- ordered Hf<sub>0.5</sub>Zr<sub>0.5</sub>O<sub>2</sub> in Pc, #7, substitutional Mg on the Hf site next to H at an interstitial site, polar orthorhombic phase, Hf and Zr in alternate (001) planes, charge 0, spin 1/2, about C1 symmetry, nucleus: H with 1 O at 0.98 Å, 1 Mg at 2.14 Å and 1 Zr at 2.54 Å, part of the defect, 2.98 Å from the atom with the most spin: HSE06 hybrid DFT (remark: this charge is never the stable one) smallest-magnitude principal value of the ¹H hyperfine tensor -2.16 MHz, ¹H A-tensor principal component of second-largest magnitude -3.05 MHz, largest-magnitude principal value of the ¹H hyperfine tensor 4.46 MHz
- monoclinic zirconia in P2<sub>1</sub>/c, #14, substitutional Cl on the O site next to H at an interstitial site, charge -1, spin 1/2, on the O site with 3 Zr at a mean 2.09 Å, about C1 symmetry, nucleus: H with 2 Zr at 1.94 to 2.11 Å and 1 O at 2.20 Å, part of the defect, 3.52 Å from the atom with the most spin: HSE06 hybrid DFT smallest-magnitude principal value of the ¹H hyperfine tensor -1.24 MHz, ¹H A-tensor principal component of second-largest magnitude -1.67 MHz, largest-magnitude principal value of the ¹H hyperfine tensor 2.60 MHz